{"compound": "pristine Co(0001)", "system": "Cl atom (bonded to Al, and to Co of the surface; one of 3 alike) of intact adsorbed AlCl3, coverage 1.19 per nm²", "method": "r²SCAN+rVV10", "remark": "at best metastable, as a reacted form is lower", "r(Cl-Al) [Å]": 2.19, "length of the Cl-Co bond to the substrate [Å]": 2.58, "height above the topmost non-hydrogen atom of the adsorbate-free surface [Å]": 2.7}
{"compound": "(101) facet of SiO₂ in the α-cristobalite phase capped with 4.9 Cl per nm²", "system": "Cl atom (in CH3AlCl; bonded to Al) of reacted AlMe2Cl (split into CH3AlCl2 (with Cl from the slab, on Cl) and CH3 (on Si)), coverage 0.61 per nm²", "method": "r²SCAN+rVV10", "remark": "other products may be lower", "r(Cl-Al) [Å]": 2.10, "height above the topmost non-hydrogen atom of the adsorbate-free surface [Å]": 3.2}
{"compound": "clean α-Al₂O₃(11̄02)", "system": "Cl atom (bonded to Al of the surface; accepting an H bond from O) of reacted HCl (split into Cl (on Al) and H (on O)), coverage 0.82 per nm²", "method": "r²SCAN+rVV10", "remark": "other products may be lower", "length of the Cl-Al bond to the substrate [Å]": 2.23, "H···A distance as acceptor A in O–H···A [Å]": 2.05, "height above the topmost non-hydrogen atom of the adsorbate-free surface [Å]": 1.9}
{"compound": "bare TiN(100)", "system": "Cl atom (bonded to Al, and to Ti of the surface; one of 2 alike) of intact adsorbed AlMeCl2, coverage 0.86 per nm²", "method": "r²SCAN+rVV10", "r(Cl-Al) [Å]": 2.20, "length of the Cl-Ti bond to the substrate [Å]": 2.65, "height above the topmost non-hydrogen atom of the adsorbate-free surface [Å]": 2.5}